Computed values

Compound & Space group & Functional & Mass density [g/cm³] \\
\hline
monoclinic La2 O4 Zn1 & C2/m & DFT (r2SCAN) & 5.73 \\